Simulation summary

compound & case & theory & remark & Sn(5p) character of the attached electron's orbital at the anion's equilibrium geometry [%] & Sn(5s) character of the attached electron's orbital at the anion's equilibrium geometry [%] & C(2p) character of the attached electron's orbital at the anion's equilibrium geometry [%] & N(2p) character of the attached electron's orbital at the anion's equilibrium geometry [%] & H(1s) character of the attached electron's orbital at the anion's equilibrium geometry [%] & excess-electron orbital weight outside the occupied free-atom shells (relaxed anion) [%] \\
\hline
gaseous SnMe3(NSi2H6) & name: (disilylamido)trimethyltin & ωB97M-V//ωB97X-D3(BJ) & the ion is at best metastable & 37 & 19 & 14 & 9 & 5 & 5 \\